Computed values

1. CaMgSi (No. 62): PET-OMAD-S (machine-learned potential) (remark: without LO-TO splitting) top zone-centre optical mode 290 cm^-1
2. O6Sc2SiZn (No. 146): hybrid DFT (HSE06) electron effective mass 0.53 mₑ
3. SrCuSi (P63/mmc): DFT (PBEsol) (remark: without LO-TO splitting) top zone-centre optical mode 313 cm^-1
4. GeIn2O6Si (No. 157): hybrid DFT (HSE06) harmonic mean of the directional hole effective masses 0.895 mₑ, polycrystalline shear modulus in the Voigt-Reuss-Hill approximation 53.92 GPa, polycrystalline Young's modulus (Hill) 141.0 GPa, highest zone-center phonon frequency of the computed cell 852.1 cm^-1, enthalpy of mixing ΔH_mix from the P-31m end members InGeO3 and InSiO3 -13.22 meV per atom, VRH Poisson's ratio 0.307
5. HfN2STi (No. 107), (001) plane strained biaxially by +1%: PET-OMAD-S (machine-learned potential) (remark: without LO-TO splitting) top zone-centre optical mode 647 cm^-1
6. Bi4O4Se3 (No. 38), (010) plane strained biaxially by -2.4%: DD-RSH-CAM calculated minimum direct band gap 1.728 eV
7. Zn3HgS3Te (Pmm2): r²SCAN+SOC calculated band gap 0.51 eV
8. Cd4SSeTe2 (No. 111): PET-OMAD-S+D3(BJ) (machine-learned potential) lowest zone-centre optic mode frequency (negative when imaginary) 27.33 cm^-1
9. NNbO2Sr (No. 99), +1.5% [100]/[001] shear strain: optB88-vdW elastic strain energy 0.690 meV per atom, shear stress τ 1.053 GPa
10. AgInSe (No. 63), fixed KInSe cell: DFT-LDA N(E) within ~0.2 eV of EF 0.184 states/eV per atom
11. SrBr3 (P-1): DFT-LDA calculated band gap 1.85 eV
12. CrLi2S4Ti (No. 10): DFT (r2SCAN) average distance from the Li site to its 6 nearest neighbors 2.610 Å
13. MgFe2O3 (C2/m), at 4.5 GPa: hybrid DFT (HSE06) (remark: not the ground state; doubtful) highest zone-center phonon frequency of the computed cell 647.0 cm^-1, largest local spin magnetic moment μ_spin 3.557 μB
14. Pb4SSe2Te (P2/m), -1.6% biaxial strain in the (001) plane: GFN1-xTB (tight binding) mean atomic volume 26.1 Å³ per atom
15. MoPd2 (No. 71): EAM (force field) (remark: without LO-TO splitting) top zone-centre optical mode 175 cm^-1
16. B2Pt3 (No. 167): DFT (PBEsol) unit-cell edge length a 5.946 Å, lattice constant c 11.82 Å, ρ 16.71 g/cc, mean distance to the closest neighbouring atom 2.158 Å
17. As2Ga3InP2 (No. 6), fixed InGa3P2Sb2 cell: PET-OMat-S (machine-learned potential) (remark: without LO-TO splitting) top zone-centre optical mode 280 cm^-1
18. Ba2MgO6Se (No. 225): DFT (r2SCAN) B0 132 GPa
19. AcAgOSe (No. 129): DFT (PBEsol) elastic tensor component C13 53.31 GPa, elastic tensor component C33 80.84 GPa, elastic tensor component C44 36.09 GPa, VRH Poisson's ratio 0.288, longitudinal wave velocity of the polycrystalline aggregate 3.724 km s⁻¹, transverse sound velocity vt of the polycrystalline aggregate 2.032 km s⁻¹
20. MgZrIrNi (F-43m): r²SCAN+SOC N(E) within ~0.2 eV of EF 0.607 states/eV per atom
21. AgNbSe3 (No. 63): DFT (PBEsol) (remark: without LO-TO splitting) top zone-centre optical mode 269 cm^-1
22. F6GeMg (No. 225): GW (G0W0@r²SCAN) calculated minimum direct band gap 11.17 eV
23. CoIn2 (No. 140): LDA (VWN) (remark: doubtful) N(E) within ~0.2 eV of EF 0.724 states/eV per atom
24. CuLa2P2Pt (No. 187): DFT (PBEsol) (remark: without LO-TO splitting) top zone-centre optical mode 320 cm^-1
25. Cs2MnF2Cl4 (I4/mmm): DD-r²SCANH largest local spin magnetic moment μ_spin 3.317 μB
26. IrRu3Sc2 (No. 166), fixed Sc2Fe3Ir cell: hybrid DFT (HSE06) calculated band gap 0.00 eV
27. Si (No. 189): HISS (remark: doubtful: differences from other cells or methods may come from unequal k-meshes, smearings or other settings) N(E) within ~0.2 eV of EF 0.361 states/eV per atom
28. Br6CaLaNa (No. 143): HISS electron effective mass 1.09 mₑ
29. S2Ti (No. 12): GW (G0W0@r²SCAN) calculated band gap 0.83 eV; vs measured: S2Ti (1T, P-3m1): band gap = 0.17 eV
30. CuAuCdGeS3Te (P1): DFT (r2SCAN) E_form -0.34 eV per atom
31. SrMgAl2 (R3m): DFT (r2SCAN) E_form -0.09 eV per atom
32. Li4PRb2Sb (No. 25): PBEsol+D4 (remark: doubtful) harmonic mean of the directional hole effective masses 0.367 mₑ